| Compound | Space group | System | Theory | Result |
|---|---|---|---|---|
| C₁₀H₁₀Cl₅FeN₂ | Ama2, No. 40 | - | HSE06 | theoretical E_g 2.95 eV |
| Ba₂SeF₂ | Fddd, No. 70 | - | r2SCAN+rVV10 | electric field gradient (EFG) V_zz at fluorine nuclei -1.20 ×10²¹ V/m²; quadrupole asymmetry parameter for fluorine 0.97 |
| Tl₂Mn₃Br₈ | C2/m, No. 12 | - | HSE06 | max. abs. magnetic moment per Mn atom (within atomic spheres) 4.55 μ_B |
| Cs2EuBr2Cl2 | I4/mmm | - | r2SCAN+rVV10 | Eu NQCC (absolute value) 60.6 MHz; position of the highest-frequency peak in the europium NQR spectrum 18.2 MHz; electric field gradient (EFG) V_zz at bromine nuclei 1.55 ×10²¹ V/m²; quadrupole asymmetry parameter for bromine 0.00; Br NQCC (absolute value) 11.6 MHz; position of the highest-frequency peak in the bromine NQR spectrum 5.80 MHz |
| La5Pt2In | I4/mcm | - | r²SCAN | In 5s orbital occupancy per atom 1.2; In 5s-band center vs. E_F (occupied states) -5.33 eV; In 5p orbital occupancy per atom 2.3; In 5p-band center vs. E_F (occupied states) -1.15 eV |
| HfNb11 | Cmmm | - | r²SCAN | wavelength at the reflectance minimum 540 nm; reflectivity at the dip 50 % |
| SrNi₂O₄ | P2₁/m, No. 11 | - | r2SCAN+U shifted to the HSE06 gap | theoretical energy difference ΔE (absorption onset minus band gap) 0.33 eV; threshold energy for direct absorption of 10 per micrometer 2.82 eV; α_dir(589 nm) 0.00 per μm; photovoltaic efficiency limit of a 0.5 μm film from direct optical transitions 13.7 % |
| VPd₁₄Pt | P4/mmm, No. 123 | - | r²SCAN | d_NN(V–Pd) 2.72 angstrom; nearest-neighbour Pd–Pd distance 2.73 angstrom; d_NN(Pd–Pt) 2.75 angstrom |
| Ba₂CoIr₃O₁₂ | C2/m, No. 12 | - | r2SCAN+U | density of states at the Fermi level 0.45 per eV per atom |
| V₄WMn | P2/m, No. 10 | - | r²SCAN | largest sphere-integrated spin magnetisation 2.48 μ_B |
| Nb3Fe8Pt | R3m | - | r2SCAN+SOC | magnetocrystalline anisotropy constant -1.77 MJ/m³; magnetocrystalline anisotropy (MCA) -0.22 meV per magnetic atom; spin magnetisation 1.24 T |
| Ta2FePdSn2 | I-42d | 119Sn Mössbauer spectrum | r²SCAN | isomer shift at Sn nuclei (CaSnO₃ or SnO₂ standard) 1.39 mm/s; nuclear quadrupole splitting of Sn 0.23 mm/s; electric field gradient (EFG) V_zz at tin nuclei 2.41 ×10²¹ V/m²; quadrupole asymmetry parameter for tin 0.98 |